Calculated properties

We ran PBEsol on SnAg<sub>4</sub> (space group C2/m) and found that its volume is 17.8 A^3/atom.